First-principles data

formula, symmetry, system, functional, result
La2Sr2O5, "R-3m, rhombohedral", -, r²SCAN, density 5.78 g/cm³; energy above competing phases 28 meV/atom; cohesive energy 6.18 eV/atom
TiSmO2N, "Pmc21, orthorhombic", -, r²SCAN, density 6.88 g/cm³
TiSi15C16, P3m1, -, r²SCAN, density 3.27 g/cm³; energy above competing phases 78 meV/atom; cohesive energy 6.41 eV/atom
Zn4Be16Se19, I-4, -, r²SCAN+rVV10, density 4.61 g/cm³; energy above competing phases 37 meV/atom; cohesive energy 3.95 eV/atom
La2B12H, "P4/mmm, tetragonal", -, r²SCAN, density 4.63 g/cm³; cohesive energy 6.12 eV/atom; states at Fermi level 0.12 per eV per atom
Nb4O, "I4/mmm, tetragonal", -, r²SCAN, density 8.34 g/cm³; energy above competing phases 54 meV/atom; cohesive energy 6.55 eV/atom; states at Fermi level 0.60 per eV per atom
Li2Fe3Ir8Al3, Pm-3m, -, r²SCAN, density 14.27 g/cm³; energy above competing phases 36 meV/atom; cohesive energy 5.83 eV/atom; states at Fermi level 0.38 per eV per atom
Pb2Al3Zr2C3, "P63/mmc, hexagonal", no spin, r²SCAN+rVV10, density 7.47 g/cm³; cohesive energy 5.60 eV/atom; states at Fermi level 0.264 per eV per atom
SrLi4Cs2Ge16Si8P24, "P4/m, tetragonal", -, r²SCAN+rVV10, density 3.34 g/cm³; energy above competing phases 35 meV/atom; cohesive energy 3.88 eV/atom
Cu2LiPS4, "Pmn21, orthorhombic", -, r²SCAN, density 3.40 g/cm³; energy above competing phases -7 meV/atom; cohesive energy 3.69 eV/atom
Sn5O6, "P21/c, monoclinic", -, r²SCAN, density 5.77 g/cm³; energy above competing phases 27 meV/atom; cohesive energy 4.53 eV/atom
Cu2AgO4, "C2/m, monoclinic", -, r²SCAN, density 6.34 g/cm³; energy above competing phases 99 meV/atom; cohesive energy 3.56 eV/atom; states at Fermi level 0.22 per eV per atom
Co5Nb4Sb5, "I-4, tetragonal", -, r²SCAN+rVV10, density 8.39 g/cm³; energy above competing phases -135 meV/atom; cohesive energy 5.08 eV/atom
WHf15Sc16N32, "R-3m, rhombohedral", -, r²SCAN, density 9.17 g/cm³; energy above competing phases 17 meV/atom; cohesive energy 7.07 eV/atom; states at Fermi level 0.19 per eV per atom
Y8O12F2, "P-1, triclinic", -, r²SCAN, density 5.07 g/cm³; energy above competing phases 64 meV/atom; cohesive energy 6.85 eV/atom
Al6Be2Ru3Hf, "P6/mmm, hexagonal", -, r²SCAN, density 6.63 g/cm³; energy above competing phases 169 meV/atom; cohesive energy 5.04 eV/atom; states at Fermi level 0.44 per eV per atom